Calculated properties

compound & symmetry & system & functional & result \\
\hline
rhombohedral CdInSbSe & R3m, rhombohedral & hole transport & HSE06 + SOC & maximum PF/τ at 300 K 3.2 ×10¹⁰ W/(m K² s); maximum PF/τ at 600 K 8.8 ×10¹⁰ W/(m K² s); maximum PF/τ at 900 K 15 ×10¹⁰ W/(m K² s) \\
RhV3O9 & C2/c & electrons & HSE06 + SOC & largest ratio of power factor to scattering time at 300 K with a thermopower of at least 100 μV/K in magnitude 6.2 ×10¹⁰ W/(m K² s) \\
monoclinic Ag$_{2}$ZnSiO$_{4}$ & Pc, monoclinic & hole transport & HSE06 + SOC & maximum PF/τ at 300 K 15 ×10¹⁰ W/(m K² s); maximum PF/τ at 600 K 19 ×10¹⁰ W/(m K² s); maximum PF/τ at 900 K 19 ×10¹⁰ W/(m K² s) \\
rhombohedral KNbO3 & R3m & electrons & HSE06 + SOC & maximum PF/τ at 300 K 20 ×10¹⁰ W/(m K² s); maximum PF/τ at 600 K 59 ×10¹⁰ W/(m K² s); maximum PF/τ at 900 K 97 ×10¹⁰ W/(m K² s) \\
chalcopyrite CuAlSe$_{2}$ & - & conduction electrons & r2SCAN + SOC & maximum PF/τ at 300 K 1.6 ×10¹⁰ W/(m K² s); maximum PF/τ at 600 K 4.4 ×10¹⁰ W/(m K² s); maximum PF/τ at 900 K 13 ×10¹⁰ W/(m K² s) \\
orthorhombic CdBeSe$_{2}$ & Pna2$_{1}$, orthorhombic & conduction electrons & HSE06 + SOC & maximum PF/τ at 300 K 1.8 ×10¹⁰ W/(m K² s); maximum PF/τ at 600 K 4.8 ×10¹⁰ W/(m K² s); maximum PF/τ at 900 K 8.4 ×10¹⁰ W/(m K² s) \\
rhombohedral ordered In$_{1.5}$Ga$_{0.5}$O$_{3}$ & R$\bar{3}$, rhombohedral & hole transport & r2SCAN + SOC & maximum PF/τ at 300 K 24 ×10¹⁰ W/(m K² s); maximum PF/τ at 600 K 25 ×10¹⁰ W/(m K² s); maximum PF/τ at 900 K 24 ×10¹⁰ W/(m K² s) \\
trigonal NaNiIO$_{6}$ & P312, trigonal & conduction electrons & r2SCAN + SOC & maximum PF/τ at 300 K 13 ×10¹⁰ W/(m K² s); maximum PF/τ at 600 K 20 ×10¹⁰ W/(m K² s); maximum PF/τ at 900 K 20 ×10¹⁰ W/(m K² s) \\